Calculated properties

- a-InGaO (In:Ga = 1:1), In atom (bonded to 6 O; 2.48 Å from the defect) at an O vacancy (charge +2; the missing O was bonded to 3 In and 1 Ga; nearest metals In at 2.0 Å, In at 2.1 Å, Ga at 2.3 Å, In at 2.5 Å and Ga at 3.3 Å): LAK on r2SCAN geometries (remark: such values missed their lab check, which had only other elements; a learned potential made the glass) quadrupole coupling constant C_Q of ¹¹⁵In -260 MHz
- a-InGaO (In:Ga = 2:1), In atom (bonded to 5 O; to 6 O without the defect; 3.88 Å from the defect) at an O vacancy holding one H (charge +1; as H on metal; the missing O was bonded to 2 In and 2 Ga; nearest metals Ga at 2.0 Å, In at 2.0 Å, In at 2.2 Å, Ga at 2.5 Å and Ga at 3.7 Å): r²SCAN (remark: such values missed their lab check, which had only other elements; a learned potential made the glass) quadrupole coupling constant C_Q of ¹¹⁵In 343 MHz, EFG asymmetry parameter η 0.42
- a-InGaO (In:Ga = 3:1), In atom (bonded to 5 O at 2.02 to 2.24 Å), pristine structure from quench run 6: LAK on r2SCAN geometries (remark: such values missed their lab check, which had only other elements; a learned potential made the glass) quadrupole coupling constant C_Q of ¹¹⁵In 303 MHz
- a-InZnO (In:Zn = 5:1), In atom (bonded to 6 O; 2.76 Å from the defect) at interstitial H (charge -1; as a hydroxyl; nearest metals In at 2.4 Å, In at 2.7 Å, In at 2.8 Å, In at 2.8 Å and Zn at 3.2 Å): r²SCAN (remark: such values missed their lab check, which had only other elements; a learned potential made the glass; it may ionize in a larger cell; metals trap two of the electrons, and in HSE06 such forms are almost never as stable as charge +1; includes a lasting rearrangement of the glass) quadrupole coupling constant C_Q of ¹¹⁵In 282 MHz, EFG asymmetry parameter η 0.78
- a-InZnO (In:Zn = 2:1), In atom (bonded to 5 O; 2.94 Å from the defect) at an O vacancy (charge +2; the missing O was bonded to 4 In; nearest metals In at 2.4 Å, In at 2.4 Å, In at 2.7 Å, In at 2.9 Å and Zn at 3.6 Å): r²SCAN (remark: such values missed their lab check, which had only other elements; a learned potential made the glass) quadrupole coupling constant C_Q of ¹¹⁵In 443 MHz, EFG asymmetry parameter η 0.61
- amorphous In2O3, In atom (bonded to 6 O; 2.62 Å from the defect) at interstitial H (charge -1; as a hydroxyl; nearest metals In at 2.5 Å, In at 2.6 Å, In at 2.8 Å, In at 2.9 Å and In at 3.0 Å): LAK on r2SCAN geometries (remark: such values missed their lab check, which had only other elements; a learned potential made the glass; it may ionize in a larger cell; metals trap two of the electrons, and in HSE06 such forms are almost never as stable as charge +1; includes a lasting rearrangement of the glass) quadrupole coupling constant C_Q of ¹¹⁵In 144 MHz
- amorphous InGaZnO_x (In/Ga/Zn molar ratio 10/1/1), In atom (bonded to 5 O at 2.11 to 2.18 Å), pristine structure from quench run 7: r2SCAN with semicore states (remark: such values missed their lab check, which had only other elements; a learned potential made the glass) quadrupole coupling constant C_Q of ¹¹⁵In 237 MHz
- a-InZnO (In:Zn = 1:1), In atom (bonded to 5 O; to 6 O without the defect; 2.27 Å from the defect) at an O vacancy holding one H (charge +1; as H on metal; the missing O was bonded to 3 In and 1 Zn; nearest metals Zn at 1.8 Å, In at 2.2 Å, In at 2.3 Å, In at 2.8 Å and In at 2.9 Å): LAK on r2SCAN geometries (remark: such values missed their lab check, which had only other elements; a learned potential made the glass) quadrupole coupling constant C_Q of ¹¹⁵In -157 MHz
- amorphous In-Ga-Zn oxide (In:Ga:Zn = 2:1:3), In atom (bonded to 5 O; 2.58 Å from the defect) at an O vacancy (charge +2; the missing O was bonded to 2 In and 2 Zn; nearest metals Zn at 1.8 Å, In at 2.6 Å, Zn at 2.6 Å, In at 2.7 Å and In at 3.4 Å): LAK on r2SCAN geometries (remark: such values missed their lab check, which had only other elements; a learned potential made the glass; includes a lasting rearrangement of the glass) quadrupole coupling constant C_Q of ¹¹⁵In 276 MHz
- amorphous In-Ga-Zn oxide (In:Ga:Zn = 3:2:1), In atom (bonded to 5 O; 3.73 Å from the defect) at an O vacancy holding one H (charge +1; as H on metal; the missing O was bonded to 2 In, 1 Ga and 1 Zn; nearest metals Ga at 1.9 Å, Zn at 2.1 Å, In at 2.3 Å, In at 2.7 Å and In at 3.2 Å): r²SCAN (remark: such values missed their lab check, which had only other elements; a learned potential made the glass) quadrupole coupling constant C_Q of ¹¹⁵In 258 MHz, EFG asymmetry parameter η 0.77
- amorphous In-Ga-Zn oxide (In:Ga:Zn = 3:1:1), In atom (bonded to 5 O; 3.61 Å from the defect) at interstitial H (charge +1; as a hydroxyl; nearest metals Ga at 2.4 Å, Zn at 2.4 Å, Zn at 2.7 Å, In at 3.0 Å and In at 3.2 Å): HSE06 on r2SCAN geometries (remark: such values missed their lab check, which had only other elements; a learned potential made the glass) quadrupole coupling constant C_Q of ¹¹⁵In -349 MHz